{"compound": "trigonal niobium subnitride (Nb2N)", "space_group": "P-31m, #162", "system": "chlorine in an interstitial position (Cl_i), most stable site, Cl takes a site of N and pushes that atom out, Cl next to 6 Nb and 1 N, host N displaced off the lattice sites", "method": "r2SCAN meta-GGA", "minimum Cl-Nb distance [Å]": 2.34, "minimum Cl-N distance [Å]": 2.71, "off-center displacement of Cl from the vacancy at the nearest ideal N site [Å]": 0.23}
{"compound": "tetragonal Nb4N3", "space_group": "I4/mmm, #139", "system": "chlorine hopping between interstitial positions, on the way Cl takes a site of N and pushes that atom out, at the highest saddle for diffusion in three dimensions, Cl next to 4 Nb and 2 N, host Nb/N displaced off the lattice sites", "method": "r2SCAN meta-GGA", "minimum Cl-Nb distance [Å]": 2.20, "minimum Cl-N distance [Å]": 2.50, "off-center displacement of Cl from the vacancy at the nearest ideal Nb site [Å]": 1.44, "distance from Cl to the nearest N vacancy [Å]": 1.6, "Cl jump distance [Å]": 3.10}